Computed values

supported Rh_4 cluster on bare RuO<sub>2</sub>(110), without surface reaction by RPBE (remark: the same calculation in r2SCAN+rVV10 missed its lab check; the slab's magnetism may be an artefact; its magnetic state differs between methods) => energy of the heaped or upright form less the flat-lying form 0.41 eV
isolated neutral Mg–Xe diatomic system, zero of energy at infinitely separated atoms, lowest electronic state obtained by scalar-relativistic Hartree-Fock (remark: not checked against measurements) => potential energy of interaction with the atoms 1.8 Å apart 10.32 eV, potential energy of interaction with the atoms 2 Å apart 5.883 eV, potential energy of interaction with the atoms 2.2 Å apart 3.528 eV, potential energy of interaction with the atoms 2.4 Å apart 2.235 eV, potential energy of interaction with the atoms 2.6 Å apart 1.481 eV, potential energy of interaction with the atoms 2.8 Å apart 1.009 eV
amorphous 1:1:2 indium-gallium-zinc oxide, O atom (bonded to 1 In and 2 Ga at 1.87 to 2.03 Å), defect-free, melt-quenched sample 4 by r2SCAN with semicore states (remark: such values missed their lab check; a learned potential made the glass) => ¹⁷O QCC (C_Q) 5.56 MHz
AlCl2 + NiCl2 → AlCl3 + NiCl reaction with all species adsorbed on Al/Ni-terminated NiAl(110) by rev-vdW-DF2 (remark: the saddle is only one stage's, and another may be higher; DFT didn't follow the whole path) => r(Ni···Cl) of the scissile bond in the transition structure 4.17 Å, transition-state Al–Cl distance for the bond being formed 2.17 Å, ν<sub>imag</sub> of the transition state (magnitude, slab frozen) 24 cm^-1, net Bader charge of the adsorbate at the transition state -1.40 e, ZPVE correction to the forward barrier height 0.00 eV
excess Ca atom in non-crystalline Si<sub>3</sub>N<sub>4</sub>, charge state +2, E<sub>F</sub> at midgap, averaged over the lowest-energy site of each cell by PBEsol on r2SCAN geometries (remark: not checked against measurements; a learned potential made the glass; the guest binds to a flaw of the glass in some cells) => dissolution energy relative to bulk Ca -1.56 eV, incorporation energy relative to an isolated Ca atom -3.67 eV
NbRh (space group P4/mmm), after r2SCAN structural relaxation by DFT-HSE06 (remark: the lattice has imaginary phonons at 295 K in one or more functionals) => Fermi velocity averaged over the Fermi surface 8.00 ×10⁵ m/s
gaseous GeH2Et2, name: diethylgermane by PBE0-D3(BJ)//ωB97X-D3(BJ) (remark: not checked against measurements) => IP_vert 9.66 eV, first adiabatic ionization energy 8.82 eV
melt-quenched TaN thin film on CsCl-type RuAl(110), film areal density 44×10¹⁴ cm⁻², averaged over 2 structural models, A = 101 Å² by DFT-r2SCAN (remark: not checked against measurements; a learned potential made the layer) => k∥-conserving fraction of electron reflection 0.56, fraction of electrons undergoing interband reflection 0.35
amorphous In-Ga-Zn oxide (In:Ga:Zn = 5:1:6), Zn atom (bonded to 4 O; 3.22 Å from the defect) at interstitial H (charge -1; as a hydroxyl; nearest metals Zn at 2.4 Å, Ga at 2.5 Å, Zn at 2.6 Å, In at 2.8 Å and In at 3.0 Å) by HSE06 on r2SCAN geometries (remark: such values missed their lab check; a learned potential made the glass; it may ionize in a larger cell; metals trap two of the electrons, and in HSE06 such forms are almost never as stable as charge +1) => nuclear quadrupole coupling constant C_Q of ⁶⁷Zn 29.2 MHz
amorphous 3:1:2 indium-gallium-zinc oxide, O atom (of a hydroxyl; neighbours In at 2.20 Å (which has 6 O), In at 2.23 Å (6 O), In at 2.27 Å (5 O); H at 0.999 Å; 1.0 Å from the defect) at interstitial H (charge +1; as a hydroxyl; nearest metals In at 2.6 Å, In at 2.6 Å, In at 2.7 Å, Ga at 2.8 Å and Ga at 2.9 Å), broadening of 1 eV, energy axis shifted so the ZnO peak matches experiment by r2SCAN with a full core hole (remark: such values missed their lab check; a learned potential made the glass) => rising-edge energy at 0.25 Mb in the O K-edge absorption spectrum 533.35 eV, O K-edge absorption centroid position in the 528–548 eV window 539.37 eV, O K-edge NEXAFS peak position (1st of 2) 534.8 eV, photon energy of O K-edge absorption peak 2 of 2 539.3 eV
SiHOC(CH<sub>3</sub>)(CHC(CH<sub>3</sub>)(O))* → acac* + SiH* on Ni/Si-terminated NiSi(111), acac: acetylacetonate by harmonic transition-state theory on optB88-vdW//rev-vdW-DF2 (remark: the same calculation in rev-vdW-DF2 missed its lab check on barriers) => log10 of the forward rate constant in s⁻¹ at 200 °C 6.4, log10 of the forward rate constant in s⁻¹ at 300 °C 7.5, log10 of the forward rate constant in s⁻¹ at 400 °C 8.3, base-10 logarithm of the per-site reverse rate constant in s⁻¹ at 300 °C and unit coverages 3.0
gas-phase MnCl homolysis to Mn and Cl by r2SCAN-D4//ωB97X-D3(BJ) (remark: not checked against measurements) => BDE(0 K) 4.09 eV